Simulation summary

HSE06 hybrid DFT run on defect complex V_O + 2 H near the heterointerface of a monoclinic HfO2(001) film on amorphous SiO2, at a depth of 0.7 Å in monoclinic HfO2 from interface 1 (remark: one site in one model; this method missed its lab check) finished: isotropic Hf-177 hyperfine coupling of the atom with the most spin (charge state +1) = -58.6 MHz